Computed values

r2SCAN+rVV10 gives Nd2S2Te (space group No. 62) (remark: 4f moments left out) a magnetic moment of 0.0 μB/atom.
r2SCANh gives Al4Ga12NP15 (space group No. 160) a magnetic moment of 0.0 μB/atom.
DFT-r2SCAN gives C2InSbZr4 (space group No. 187) a magnetic moment of 0.0 μB/atom.
r2SCANh gives SrMg12Zn23O36 (space group Cm) a magnetic moment of 0.0 μB/atom.
DFT-r2SCAN predicts that Mg15BeB144N16 (space group R3m) has a magnetic moment of 0.0 μB/atom.
HSEsol predicts that CaHg8Mg8Se32Zn15 (space group No. 81) has a magnetic moment of 0.0 μB/atom.
r2SCAN+rVV10 predicts that Ag2CdS4Si (space group No. 82) has a magnetic moment of 0.0 μB/atom.
DFT-r2SCAN predicts that Al2Ge2Sc (space group No. 164) has a magnetic moment of 0.0 μB/atom.
r2SCAN+U+rVV10 gives orthorhombic perovskite NdO3V (remark: 4f moments left out) a magnetic moment of 0.0 μB/atom.
r2SCAN+rVV10 predicts that V3Sb4 (space group C2/m) has a magnetic moment of 0.0 μB/atom.
DFT-r2SCAN predicts that C6TaZr5 (space group No. 12) has a magnetic moment of 0.0 μB/atom.
DFT-r2SCAN predicts that Ca7Ce8H48MnRe8 (space group No. 216) has a magnetic moment of 0.0 μB/atom.
DFT-r2SCAN predicts that CuGeNb (space group No. 62) has a magnetic moment of 0.0 μB/atom.
DFT-HSE06 predicts that F8NaO24S8Tl7 (space group No. 8) has a magnetic moment of 0.0 μB/atom.
r2SCAN+rVV10 gives Nd8P4S3 (space group No. 12) (remark: 4f moments left out) a magnetic moment of 0.0 μB/atom.
HSEsol gives AgBO4Zn2 (space group No. 121) a magnetic moment of 0.0 μB/atom.
DFT-HSE06 predicts that O4Rh2Zn (space group No. 227) has a magnetic moment of 0.0 μB/atom.
r2SCAN+rVV10 gives Cu2PbS4Si (space group No. 154) a magnetic moment of 0.0 μB/atom.
DFT-r2SCAN gives LaSc7In8Se16 (space group C2/m) a magnetic moment of 0.0 μB/atom.
DFT-r2SCAN predicts that BiMg2O4 (space group No. 12) has a magnetic moment of 0.0 μB/atom.
r2SCANh predicts that O48PRh8Sr16Ta7 (space group No. 87) has a magnetic moment of 0.0 μB/atom.
DFT-HSE06 gives ordered Sr0.5Ca0.5P (space group No. 189) a magnetic moment of 0.0 μB/atom.
r2SCAN+rVV10 gives BaBi2 (space group No. 63) a magnetic moment of 0.0 μB/atom.
r2SCANh predicts that LuO48Pb16Sb8Tm7 (space group No. 5) (remark: 4f moments left out) has a magnetic moment of 0.0 μB/atom.
DFT-r2SCAN gives ScZr3 (space group Pm-3m) a magnetic moment of 0.0 μB/atom.
DFT-HSE06 predicts that AsF4Nb7O28Ta4 (space group No. 35) has a magnetic moment of 0.0 μB/atom.
r2SCAN+rVV10 gives BaGaPtSn2 (space group No. 107) a magnetic moment of 0.0 μB/atom.
r2SCAN+rVV10 gives ZnBeGe2N4 (space group I-4) a magnetic moment of 0.0 μB/atom.
DFT-r2SCAN predicts that MgNb2O15Pb5Ti2 (space group No. 8) has a magnetic moment of 0.0 μB/atom.
r2SCAN+rVV10 predicts that GaPtSr2 (space group No. 160) has a magnetic moment of 0.0 μB/atom.
r2SCAN+rVV10 predicts that Sc5NS4 (space group Immm) has a magnetic moment of 0.0 μB/atom.
DFT-PBEsol gives Al2CNb3 (space group No. 213) a magnetic moment of 0.0 μB/atom.